Simulation summary

We ran DFT-r2SCAN on a (102)-oriented surface of BaCoGaGe2 in I4mm and found that its specific surface energy is 0.85 J/m2.

We ran DFT-r2SCAN on a (01-12)-oriented surface of HfCu2As2 in P-3m1 and found that its specific surface energy is 0.64 J/m2.

We ran DFT-r2SCAN on a (130)-oriented surface of Ca7Zn8PdO16 in Pmn21 and found that its specific surface energy is 1.06 J/m2.

When a (01-12)-oriented surface of Mg2Al2Si6C7O3 in P-3m1 is calculated with r²SCAN+rVV10, the specific surface energy is 2.96 J/m2.

When a (100)-oriented surface of WP3 in Pnma is calculated with DFT-r2SCAN, the specific surface energy is 1.24 J/m2.

We ran DFT-r2SCAN on a (13-1)-oriented surface of W3Al2Si4 in C2 and found that its specific surface energy is 2.20 J/m2.

When a (101)-oriented surface of RhAs11S12Br12 in P1 is calculated with r²SCAN+rVV10, the specific surface energy is 0.14 J/m2.

When a (20-1)-oriented surface of Mg3Ni2 in P21/m (treated as non-magnetic) is calculated with DFT-r2SCAN, the specific surface energy is 1.08 J/m2.

When a (001)-oriented surface of Hf4TiN5 in I4/m is calculated with DFT-r2SCAN, the specific surface energy is 1.62 J/m2.

When a (21-30)-oriented surface of Na6SeS5 in P-62m is calculated with r²SCAN+rVV10, the specific surface energy is 0.48 J/m2.

When a (10-1)-oriented surface of ZnBe4Se5 in P21 is calculated with r²SCAN+rVV10, the specific surface energy is 0.62 J/m2.

When the (010) surface of TiO2-II in Pbcn is calculated with DFT-r2SCAN, the specific surface energy is 1.11 J/m2. As measured, TiO2 (rutile, P42/mnm) has a mean surface energy of 2.2 J/m² (anhydrous surface).

We ran DFT-r2SCAN on a (20-1)-oriented surface of lead sesquioxide (Pb2O3) in P21/c and found that its specific surface energy is 0.51 J/m2.

We ran DFT-r2SCAN on a (015)-oriented surface of Ce2ThO6 in Immm and found that its specific surface energy is 1.06 J/m2.

When a (001)-oriented surface of K4Li3Tl2Ga3F18 in Immm is calculated with DFT-r2SCAN, the specific surface energy is 0.44 J/m2.

When a (111)-oriented surface of Er4Ir7Ge6 in Im-3m is calculated with DFT-r2SCAN, the specific surface energy is 1.78 J/m2.

When the (011) surface of AgBi3 in Imm2 is calculated with r²SCAN+rVV10, the specific surface energy is 0.45 J/m2.

We ran DFT-r2SCAN on a (123)-oriented surface of MgPd8Sb2 in Immm and found that its specific surface energy is 1.17 J/m2.

When a (001)-oriented surface of MgIr3Ge2 in Pnma is calculated with DFT-r2SCAN, the specific surface energy is 1.38 J/m2.

When a (011)-oriented surface of lead(II) oxide (PbO) in Imma is calculated with DFT-r2SCAN, the specific surface energy is 0.13 J/m2.

We ran DFT-r2SCAN on a (10-10)-oriented surface of TcBe3 in P63/mmc and found that its specific surface energy is 1.93 J/m2.

We ran DFT-r2SCAN on the (10-12) surface of Zr5Ir3C in P63/mcm (remark: perhaps lowered by a distortion) and found that its specific surface energy is 1.96 J/m2.

We ran DFT-r2SCAN on a (0001)-oriented surface of LiYMgN2 in P3m1 (remark: may be polar) and found that its specific surface energy is 1.29 J/m2.

When a (001)-oriented surface of K2Li2CuGaSe4 in Ibam is calculated with DFT-r2SCAN (remark: may be polar), the specific surface energy is 0.83 J/m2.

When a (301)-oriented surface of Li2HgAl2S5 in C2 is calculated with DFT-r2SCAN, the specific surface energy is 0.56 J/m2.

When a (11-20)-oriented surface of Ta6WFe6 in R-3m is calculated with DFT-r2SCAN, the specific surface energy is 2.99 J/m2.

When a (010)-oriented surface of Li3BiZn2O6 in Fddd is calculated with r²SCAN+rVV10, the specific surface energy is 1.03 J/m2.

We ran r²SCAN+rVV10 on a (101)-oriented surface of chalcopyrite zinc tin arsenide and found that its specific surface energy is 0.80 J/m2.

When the (105) surface of AcCuBi2 in I4/mmm is calculated with r²SCAN+rVV10, the specific surface energy is 0.83 J/m2.

When the (100) surface of TiSi in P213 is calculated with DFT-r2SCAN, the specific surface energy is 1.21 J/m2.

When the (10-10) surface of ScRhTe in P63mc is calculated with DFT-r2SCAN, the specific surface energy is 0.94 J/m2.

When a (01-14)-oriented surface of ZrSeS in P-3m1 is calculated with DFT-r2SCAN, the specific surface energy is 0.40 J/m2.